DFT (LDA) run on Ti₄MoN₅ in C2/m, carbon replacing nitrogen (next to 2 Mo and 4 Ti), 1 in 15 (remark: doubtful: it includes the strain energy of another functional's geometry) finished: substitution energy = 2.0 eV
DFT-PBE run on TaNb3O10 in Cm finished: calculated electronic band gap = 1.6 eV